CsCuF<sub>3</sub> in C2/c by r2SCAN → calculated least direct gap 1.64 eV